Si atom at the [1$\bar{1}$00]-axis symmetric tilt grain boundary on the (11$\bar{2}$3) plane of hcp Ru, one segregated atom for every 0.83 nm² of boundary by r²SCAN (remark: this method missed its lab check) => energy change on moving the solute from a substitutional site in bulk Ru to the most stable segregation site -1.02 eV
P at the coincidence interface of Ru(0001) with Ti-terminated TiN(111), one solute atom per 1.01 nm², matched at 16:13 surface cells, rotated by 13.9°, TiN strained by 0.3% and 0.3% by PBEsol (remark: not checked against measurements; an idealized interface, with no sites tried inside the TiN) => energy change on moving the solute from a substitutional site in bulk Ru to the most stable segregation site -1.34 eV